Simulation summary

LAK on r2SCAN geometries run on amorphous In-Ga oxide (In:Ga = 1:5), O atom (bonded to 1 In and 3 Ga; to 1 In and 2 Ga without the defect; 2.64 Å from the defect) at an O vacancy with two H 4.0 and 5.8 Å away (charge +2; as one H on metal and a hydroxyl; the missing O was bonded to 3 Ga; the metals nearest to the vacant site are Ga at 2.1 Å, Ga at 2.2 Å, Ga at 2.6 Å, Ga at 2.8 Å and Ga at 3.0 Å) (remark: such values missed their lab check; a learned potential made the glass; includes a lasting rearrangement of the glass) finished: quadrupole coupling C_Q of ¹⁷O = 2.17 MHz
r2SCAN run on antipolar orthorhombic (Pbca) HfO2 with Ba on 6.25% of the cation sites and compensating vacancies on 3.12% of the O sites, clamped to the polar phase's (001) plane at 0% biaxial strain, in its own lowest orientation, one quasi-random Hf30Ba2O62 cell (remark: not checked against measurements) finished: energy relative to the polar Pca21 film = -23.7 meV per formula unit
r2SCAN molecular dynamics run on Co(0001) without adsorbates, recoil ejection of Co from the surface, PKA: outermost Co, 9 Co-Co bonds to the surface, recoil energy 7.9 eV at polar angle 25° from the outward normal, random unblocked azimuth, 0.63 nm² cell, 0 K, single MD trajectory finished: magnetic moment within the Co's atomic spheres (at 11.99 fs) = 2.04 μB, magnetic moment within the Co's atomic spheres (at 23.29 fs) = 2.16 μB, magnetic moment within the Co's atomic spheres (at 35.24 fs) = 2.25 μB, magnetic moment within the Co's atomic spheres (at 48.07 fs) = 2.29 μB, magnetic moment within the Co's atomic spheres (at 64.56 fs) = 2.32 μB, magnetic moment within the Co's atomic spheres (at 80.36 fs) = 2.38 μB
r2SCAN on r2SCAN+rVV10 geometries run on bare, unpassivated (110) NiAl, N atom (in a molecule with no bond to the surface; bonded to 2 C and Ta; N-C 1.44 to 1.45 Å, N-Ta 2.04 Å; one of 4 alike) of intact adsorbed Ta(NMe2)5, adsorbate coverage of 1.08 per nm² (remark: the hole is probably overscreened in this small cell) finished: Bader charge of N (with the core hole, counting its charge) = -1.19 e, adsorbate's gain of Bader electrons with the core hole (which overstates the charge transfer) = 0.36